Simulation summary

r2SCAN meta-GGA gives tetragonal TaPd4Zn5 in P4/mmm, no. 123 an electronic DOS at the Fermi energy of 0.30 per eV per atom.